When a (1 0 -2) slab of TlLu7Ge4O20 [P1, no. 1] is calculated with r²SCAN, the surface energy γ is 1.00 J/m².
When the (013) surface of Mg3Pt5B [Pmc21] is calculated with r²SCAN, the surface energy γ is 1.64 J/m².
We ran r²SCAN on the (201) surface of Ta2CrFeC3 [Cm] and found that its surface energy γ is 1.93 J/m².
We ran r²SCAN on the (10-14) surface of LiYO2 [R-3m] and found that its surface energy γ is 0.81 J/m².